hexagonal ordered InSe0.5S0.5 (space group P-6m2) | PBE+D3(BJ) | mass density: 5.067 g/cm^3 | average nearest-neighbour interatomic distance: 2.598 Å | unit-cell edge length a: 3.956 Å | lattice parameter c: 16.48 Å | ⟨d⟩ from the In site to its 4 NNs: 2.647 Å
trigonal Pb6C5Ge (space group P3m1) | rev-vdW-DF2 | mass density: 9.107 g/cm^3 | average nearest-neighbour interatomic distance: 2.350 Å | unit-cell edge length a: 3.829 Å | lattice parameter c: 19.76 Å | mean first-shell distance at the Pb site: 2.330 Å
tetragonal TaSbO5 (space group I4mm) | DFT-r2SCAN | mass density: 4.926 g/cm^3 | average nearest-neighbour interatomic distance: 1.895 Å | unit-cell edge length a: 5.287 Å | lattice parameter c: 9.228 Å | ⟨d⟩ from the Sb site to its 5 NNs: 1.912 Å
monoclinic Y2ZnZrO6 (space group P21/c) | DFT-PBE | mass density: 5.667 g/cm^3 | average nearest-neighbour interatomic distance: 2.100 Å | unit-cell edge length a: 8.149 Å | unit-cell edge length b: 5.382 Å | lattice parameter c: 5.754 Å | β (conventional cell): 91.38 deg
orthorhombic ordered Sb0.5P0.5AsAl (space group Imm2) | DFT-PBE | mass density: 3.803 g/cm^3 | average nearest-neighbour interatomic distance: 2.477 Å | unit-cell edge length a: 4.080 Å | unit-cell edge length b: 12.72 Å | lattice parameter c: 6.000 Å | ⟨d⟩ from the Sb site to its 4 NNs: 2.807 Å
cubic Ta4CN3 (space group Pm-3m) | DFT-r2SCAN | mass density: 14.96 g/cm^3 | average nearest-neighbour interatomic distance: 2.210 Å | unit-cell edge length a: 4.420 Å | ⟨d⟩ from the Ta site to its 6 NNs: 2.210 Å
rock-salt CsCl (space group Fm-3m), +2% biaxial strain in the (001) plane | DFT-PBEsol | mass density: 3.290 g/cm^3 | average nearest-neighbour interatomic distance: 3.430 Å | smallest first-neighbour distance of cesium: 3.430 Å | longest Cs bond length in the first coordination shell: 3.519 Å | lattice strain perpendicular to the (001) planes: -0.577 %; vs observed: unstrained CsCl (halite type, Fm-3m): density = 3.23 g/cm³ (high-temperature phase)
BSb (space group P63mc) | DFT-PBE | mass density: 5.998 g/cm^3 | average nearest-neighbour interatomic distance: 2.280 Å | unit-cell edge length a: 3.718 Å | lattice parameter c: 6.132 Å | ⟨d⟩ from the B site to its 4 NNs: 2.284 Å